CeCu2Ge2 (space group I4/mmm) was studied in MACE-MPA-0 (machine-learned potential), where its cell volume per atom equals 17.7 Å3/atom.
Within PBE+D3(BJ), a sheet of Hf2ZrS6 (space group C2/m) (1 layer) is found to have a reciprocal of the direction-averaged inverse hole effective mass of 0.254 m0.
the ordered AlP<sub>0.6</sub>As<sub>0.4</sub>(100) surface (space group Imm2, no. 44) (7.9 Å film) was studied in HSE06@PBE, where its calculated minimum vertical band gap equals 2.054 eV.
Within PBE+D3(BJ), NbWSe<sub>4</sub> (space group Cm, no. 8) is found to have a density of states N(E) averaged over approximately E<sub>F</sub> ± 0.2 eV of 0.496 states/eV per atom.